First-principles data

With DFT (PBEsol), we obtain for MoCu3Co2 (P-6m2) a near-Fermi-level density of states (DOS, window half-width ≈ 0.2 eV) of 0.951 states/eV per atom, a degree of spin polarisation around E$_F$ of -45.98 % and a largest atomic spin magnetic moment of 1.619 μ_B.

Calculations on PtIrCu2Al2 (Fmm2) with DFT (PBEsol) yield a near-Fermi-level density of states (DOS, window half-width ≈ 0.2 eV) of 0.503 states/eV per atom.

With DFT (r2SCAN), we obtain for Mo4 Ta1 Ti1 (Cmmm, orthorhombic) a near-Fermi-level density of states (DOS, window half-width ≈ 0.2 eV) of 0.557 states/eV per atom.

With OFR2, we obtain for In2AgSb (Amm2) (remark: doubtful) a near-Fermi-level density of states (DOS, window half-width ≈ 0.2 eV) of 0.281 states/eV per atom.

With DFT (r2SCAN), we obtain for NbS (P-6m2) (+1% biaxial strain in the (10-10) plane) a near-Fermi-level density of states (DOS, window half-width ≈ 0.2 eV) of 0.614 states/eV per atom, a Fermi-surface average of v$_F$ of 5.725 10⁵ m/s, a ΔE vs. the undeformed cell of 3.644 meV atom⁻¹ and an avg. in-plane stress (+ = tension) of 3.644 GPa.

With v2-sregTM, we obtain for C40 TaSi$_2$ (biaxially strained by +1.5% in the (0001) plane, cell otherwise fixed) a near-Fermi-level density of states (DOS, window half-width ≈ 0.2 eV) of 0.340 states/eV per atom.

Calculations on Cu1 La4 Ru3 (Pmm2, orthorhombic) with DFT (PBEsol) yield a near-Fermi-level density of states (DOS, window half-width ≈ 0.2 eV) of 0.541 states/eV per atom.

Calculations on Fe2CoGe (F-43m) with DFT-LDA yield a near-Fermi-level density of states (DOS, window half-width ≈ 0.2 eV) of 0.543 states/eV per atom, a Fermi-surface average of v$_F$ of 3.425 10⁵ m/s, a degree of spin polarisation around E$_F$ of 18.92 %, a shear modulus (VRH average) of 84.36 GPa, a Young's modulus (Voigt–Reuss–Hill average) of 227.4 GPa and a single-crystal elastic constant C11 of 299.4 GPa.

With WC, we obtain for YNi2O6 (P-31m) a near-Fermi-level density of states (DOS, window half-width ≈ 0.2 eV) of 0.773 states/eV per atom, a degree of spin polarisation around E$_F$ of -31.29 % and a largest atomic spin magnetic moment of 0.102 μ_B.

With BLYP, we obtain for Al2 Te5 (C2/m, monoclinic) a near-Fermi-level density of states (DOS, window half-width ≈ 0.2 eV) of 0.456 states/eV per atom.

Calculations on Ga1 Hf1 Mn1 Pd1 (F$\bar{4}$3m, cubic) with hybrid DFT (HSE06) yield a near-Fermi-level density of states (DOS, window half-width ≈ 0.2 eV) of 0.050 states/eV per atom, a shear modulus (VRH average) of 94.16 GPa, a Young's modulus (Voigt–Reuss–Hill average) of 238.7 GPa, a single-crystal elastic constant C11 of 270.6 GPa, a single-crystal elastic constant C12 of 121.2 GPa and a single-crystal elastic constant C44 of 109.9 GPa.

With DFT (r2SCAN), we obtain for Ca2Rh (I4/mmm) a near-Fermi-level density of states (DOS, window half-width ≈ 0.2 eV) of 0.502 states/eV per atom and an E − E(Fm$\bar{3}$m) of -76.15 meV atom⁻¹.

Calculations on Al3 Ga2 Pd1 Zn3 (P$\bar{6}$2m, hexagonal) with optB88-vdW (remark: doubtful) yield a near-Fermi-level density of states (DOS, window half-width ≈ 0.2 eV) of 0.382 states/eV per atom.

Calculations on Pt5Au (Cmmm) (on the lattice of Pt5Ni) with DFT (PBEsol) yield a near-Fermi-level density of states (DOS, window half-width ≈ 0.2 eV) of 1.296 states/eV per atom.

With TPSS, we obtain for rutile VO$_2$ (P4$_2$/mnm, tetragonal) a near-Fermi-level density of states (DOS, window half-width ≈ 0.2 eV) of 0.479 states/eV per atom, a degree of spin polarisation around E$_F$ of 99.57 % and a largest atomic spin magnetic moment of 1.041 μ_B.

With DFT (r2SCAN), we obtain for Y4SnTe4 (C2/m) (+1.5% biaxial strain in the (100) plane) a near-Fermi-level density of states (DOS, window half-width ≈ 0.2 eV) of 0.049 states/eV per atom, a ΔE vs. the undeformed cell of 3.218 meV atom⁻¹ and an avg. in-plane stress (+ = tension) of 1.058 GPa.

With rMS-RPBEl, we obtain for B2 In1 N1 Sb2 (P3m1, trigonal) (using the GaB$_2$NSb$_2$ cell parameters) a near-Fermi-level density of states (DOS, window half-width ≈ 0.2 eV) of 0.071 states/eV per atom.

With r²SCAN+rVV10, we obtain for Hf1 Ni1 Si3 (Cmmm, orthorhombic) a near-Fermi-level density of states (DOS, window half-width ≈ 0.2 eV) of 0.175 states/eV per atom.

Calculations on ScTi2N3 (P-3m1) with HSE03 yield a near-Fermi-level density of states (DOS, window half-width ≈ 0.2 eV) of 0.258 states/eV per atom.

Calculations on MgLa2CoO6 (R-3) (+1.6% uniaxial strain along [0001], other dimensions held) with SOGGA11 yield a near-Fermi-level density of states (DOS, window half-width ≈ 0.2 eV) of 0.599 states/eV per atom, a degree of spin polarisation around E$_F$ of -99.81 %, a largest atomic spin magnetic moment of 0.750 μ_B, a ΔE vs. the undeformed cell of 1.757 meV atom⁻¹ and a uniaxial stress (tension positive) of 3.561 GPa.

Calculations on hexagonal WC (-3% uniaxial strain parallel to [11$\bar{2}$0]) with DFT (r2SCAN) yield a near-Fermi-level density of states (DOS, window half-width ≈ 0.2 eV) of 0.121 states/eV per atom, a ΔE vs. the undeformed cell of 20.44 meV atom⁻¹ and a uniaxial stress (tension positive) of -21.68 GPa.

Calculations on La2 P1 (I4/mmm, tetragonal) (under biaxial strain of -1.5% in the (001) plane) with DFT (PBEsol) yield a near-Fermi-level density of states (DOS, window half-width ≈ 0.2 eV) of 1.222 states/eV per atom, a ΔE vs. the undeformed cell of 4.959 meV atom⁻¹ and an avg. in-plane stress (+ = tension) of -2.016 GPa.

Calculations on Sc2Pt6B (Fm-3m) with optB88-vdW yield a near-Fermi-level density of states (DOS, window half-width ≈ 0.2 eV) of 0.716 states/eV per atom.

Calculations on Ge1 Pb3 (Pmmn, orthorhombic) with DFT (PBEsol) yield a near-Fermi-level density of states (DOS, window half-width ≈ 0.2 eV) of 0.254 states/eV per atom.

Calculations on La1 P2 Ti1 (R$\bar{3}$m, rhombohedral) with hybrid DFT (HSE06) yield a near-Fermi-level density of states (DOS, window half-width ≈ 0.2 eV) of 0.394 states/eV per atom and a Fermi-surface average of v$_F$ of 6.066 10⁵ m/s.

With SCAN, we obtain for In3 Pt4 Y2 Zn1 (P$\bar{4}$m2, tetragonal) a near-Fermi-level density of states (DOS, window half-width ≈ 0.2 eV) of 0.397 states/eV per atom.

Calculations on Fe5 Ni1 Pt4 (P4/mmm, tetragonal) with OFR2 yield a near-Fermi-level density of states (DOS, window half-width ≈ 0.2 eV) of 0.702 states/eV per atom, a degree of spin polarisation around E$_F$ of -48.83 % and a largest atomic spin magnetic moment of 2.997 μ_B.

With DFT (r2SCAN), we obtain for Al1 Ge2 Ni7 (I4/mmm, tetragonal) a near-Fermi-level density of states (DOS, window half-width ≈ 0.2 eV) of 0.438 states/eV per atom.

Calculations on Au1 Cd1 P1 (P6$_3$/mmc, hexagonal) (using the CaAuP cell parameters) with BLYP yield a near-Fermi-level density of states (DOS, window half-width ≈ 0.2 eV) of 0.435 states/eV per atom.

With DFT (r2SCAN), we obtain for C1 Ca1 Ru1 (P4/nmm, tetragonal) (using the CaFeC cell parameters) a near-Fermi-level density of states (DOS, window half-width ≈ 0.2 eV) of 0.631 states/eV per atom.

Calculations on Mn1 N2 Se2 (P$\bar{3}$m1, trigonal) with r²SCAN+rVV10 yield a near-Fermi-level density of states (DOS, window half-width ≈ 0.2 eV) of 0.136 states/eV per atom, a degree of spin polarisation around E$_F$ of 94.37 % and a largest atomic spin magnetic moment of 3.335 μ_B.

Calculations on ordered NaSi$_{0.75}$Ge$_{0.25}$ (Pmm2, orthorhombic) with AM05 yield a near-Fermi-level density of states (DOS, window half-width ≈ 0.2 eV) of 0.268 states/eV per atom.